DFT results

At the rev-vdW-DF2//r2SCAN+rVV10 level, bis(ethylcyclopentadienyl)ruthenium adsorbed on a full inhibitor layer of 1,3-dimethylimidazol-2-ylidene (bound by IMe → C5H7N2* + ½ H2; 3.8 per nm²), less one molecule per cell, on bare Ru(0001) surface (lateral cell area: 1.57 nm²) (remark: not checked against measurements) shows a molecular adsorption energy (negative if bound) of -0.85 eV.
At the CCSD(T)//ωB97X-D3(BJ) level, the production of CF3⁻ plus CF2Br by dissociative attachment of a free electron to vapor-phase C2F5Br (parent molecule: bromopentafluoroethane) (remark: not checked against measurements) shows a thermochemical threshold energy at 0 K of 2.21 eV.
According to r²SCAN, an extra Rb atom in hydrogenated amorphous silicon nitride (SiN:H) with 20% H (charge +1, mean over cells) (remark: the glass is a bond-switching model; the guest binds to a flaw of the glass in some cells) has a Bader charge of Rb (at the start of migration) of 0.83 e, a net spin moment (at the start of migration) of 0 μB, a distance from Rb to its nearest atom (at the start of migration) of 2.58 Å and a strain energy of the glass (at the start of migration) of 0.54 eV.
At the PBE0-D3(BJ) level, gaseous Rh(C5Me5)(cod) (cod: 1,5-cyclooctadiene) shows a dipole moment of 1.31 D, a HOMO energy of -5.00 eV, a calculated HOMO-LUMO gap of 4.69 eV, a zero-point energy of 1064.4 kJ/mol, a standard entropy at 298 K of 607 J/(mol K) and a harmonic wavenumber of the strongest infrared band of 3000 cm-1.
At the r²SCAN level, an O atom (bonded to 1 In, 2 Ga and 1 Zn; 3.07 Å from the defect) at an O vacancy holding one H (charge +1; as H on metal; the missing O was bonded to 1 In, 1 Ga and 1 Zn; nearest metals Ga at 2.0 Å, In at 2.1 Å, Zn at 2.7 Å, In at 3.1 Å and Ga at 3.4 Å) in amorphous InGaZnO4 (cooled at 270 K/ps) (remark: such values missed their lab check; a learned potential made the glass) shows a quadrupole coupling C_Q of ¹⁷O of -2.15 MHz and a field-gradient asymmetry η of 0.87.
At the r2SCAN-D4//ωB97X-D3(BJ) level, the gas-phase dissociative ionization e⁻ + Ni(OMe) → Ni + OCH3⁺ (rearranged) + 2 e⁻ (remark: not checked against measurements; the double hybrid and the other functionals disagree; an electronic state is unsure) shows a thermochemical threshold energy at 0 K of 10.21 eV.
According to HSE06 on r2SCAN geometries, an O atom (bonded to 2 In and 1 Ga; 2.63 Å from the defect) at an O vacancy (charge 0; the missing O was bonded to 1 In, 1 Ga and 1 Zn; nearest metals Ga at 1.5 Å, In at 1.7 Å, Zn at 2.3 Å, In at 3.2 Å and Zn at 3.4 Å) in amorphous InGaZnO_x (In/Ga/Zn molar ratio 4/2/3) (remark: such values missed their lab check; a learned potential made the glass) has a quadrupole coupling C_Q of ¹⁷O of 5.01 MHz.
According to RPBE//rev-vdW-DF2, CH3C(CH2)CH3* on Al-terminated RuAl(100) (remark: the same calculation in rev-vdW-DF2 missed its lab check) has an adsorption energy (negative if bound) of -0.01 eV and a formation energy (against CH4(g) and H2(g)) of 3.66 eV.
According to CCSD(T)//ωB97X-D3(BJ), gaseous Mg(CF3)Cl (name: chloro(trifluoromethyl)magnesium) (remark: not checked against measurements) has a vertical ionization energy of 11.18 eV, an adiabatic ionization energy of 10.05 eV, a vertical electron affinity of 0.44 eV, an adiabatic electron affinity of 1.23 eV and an anion vertical detachment energy of 1.99 eV.
According to PBEsol on HSE06 geometries, titanium substituting for silicon (Ti_Si) in 4H-SiC in P6_3mc, hexagonal (4H polytype, charge -1, spin 1/2, on the quasi-cubic site of Si, about C1 symmetry, nucleus: Si with 4 C at 1.83 to 1.90 Å, 3.13 Å from the atom with the most spin) (remark: not fully relaxed; sensitive to the k-mesh; rough, as it's sensitive to the k-mesh; the isotropic part lacks core polarization) has an isotropic ²⁹Si hyperfine coupling a of -35.4 MHz and an axial ²⁹Si hyperfine coupling b (A∥ = a + 2b) of -0.87 MHz.
At the B2GP-PLYP-D3(BJ)//ωB97X-D3(BJ) level, gaseous CH2(SiMe3)2 (name: bis(trimethylsilyl)methane) shows a vertical ionization energy of 9.58 eV and an adiabatic ionization energy of 8.70 eV.
According to RPBE//rev-vdW-DF2, the reaction C6H6* → cyclo[CCHCHCHCHCH]* + H* on Si-terminated tetragonal MoSi2(112) (remark: not checked against measurements) has a reaction energy (each species adsorbed separately) of -0.83 eV.
At the HSE06-D3//r2SCAN+rVV10 level, SiH3(NMe2) adsorbed on chlorinated rutile TiO2(110), with 2.6 terminal Cl and 2.6 bridging Cl per nm² (coverage 0.87 per nm², reacted: split into SiC2H8N (on O) and H (on O), 1 Si-H bond opened) (remark: not checked against measurements; electrons probably enter the slab's conduction band, so it's sensitive to the cell and method; depends on the slab's thickness; other products may be lower) shows a reactive adsorption energy from the gas (negative if exothermic) of -1.34 eV.
According to LDA, AlN (wurtzite), Be content 16.7% and Hf content 16.7% of cation sites (stress-free, Al32Be8Hf8N48 SQS supercell, one configuration) has a static permittivity perpendicular to c (at fixed strain) of 10.30 and a static permittivity along c (at fixed strain) of 15.58.
According to harmonic transition-state theory on optB88-vdW//rev-vdW-DF2, cleavage of hydrogen from surface-bound NH2, with NH and H both staying adsorbed, on Al3Ti(110) terminated by aluminum (remark: the same calculation in rev-vdW-DF2 missed its lab check on barriers) has a log10 of the forward rate constant in s⁻¹ (200 °C) of 5.2, a log10 of the forward rate constant in s⁻¹ (300 °C) of 6.6, a log10 of the forward rate constant in s⁻¹ (400 °C) of 7.6 and a log10 of the backward rate constant in s⁻¹ (300 °C, per site at unit coverages) of 3.7.
At the PBE0-D3(BJ)/SMD//B3LYP-D4 level, the aqueous cleavage of the Si-C bond of Si(OH)3-CH2Cl (a cluster model of a low-k film, as made or after a plasma) by HF (3 additional explicit water molecules, 1 M etchant, associative mechanism) (remark: this method missed its lab check) shows a Gibbs energy of the reactant complex relative to the separated reactants (25 °C) of 11.7 kJ/mol, a Gibbs energy of the first transition state relative to the separated reactants (Si-F forms and 2 H transfers, 25 °C) of 56.7 kJ/mol, a Gibbs energy of the intermediate relative to the separated reactants (adduct, 25 °C) of 39.1 kJ/mol, a Gibbs energy of the second transition state relative to the separated reactants (Si-C breaks and 2 H transfers, 25 °C) of 143.3 kJ/mol and a Gibbs energy of the product complex relative to the separated reactants (25 °C) of -97.9 kJ/mol.